SiO2 (P3121) (α-quartz structure, in tension along [0001], other stresses relaxed) was studied in DFT-r2SCAN, where its small-strain Young's modulus equals 104 GPa.